DFT results

[r²SCAN] hexagonal DyZr3N2 (space group P6_3/mmc): states at Fermi level = 0.284 per eV per atom
[r2SCAN+U] CuMn3O4 (space group C2/m): states at Fermi level = 0.349 per eV per atom
[r²SCAN] monoclinic In6B (space group Cm): states at Fermi level = 0.18 per eV per atom
[r²SCAN] SrW4Ge (space group Pmm2): states at Fermi level = 0.44 per eV per atom
[r²SCAN] HfNbNi2 (space group Pm): states at Fermi level = 0.76 per eV per atom
[r²SCAN] hexagonal NbMnSi (space group P-62m): states at Fermi level = 0.557 per eV per atom
[r²SCAN] monoclinic TaV2C2 (space group C2/m): states at Fermi level = 0.418 per eV per atom
[r²SCAN] cubic MnOs (space group Pm-3m): states at Fermi level = 0.43 per eV per atom
[r²SCAN] hexagonal SrIn3 (space group P6_3/mmc), ISPIN = 1: states at Fermi level = 0.573 per eV per atom
[r²SCAN] Cu5MoO4 (space group P-1): states at Fermi level = 0.173 per eV per atom
[r2SCAN+rVV10] hexagonal Nb3S4 (space group P6_3mc): states at Fermi level = 0.328 per eV per atom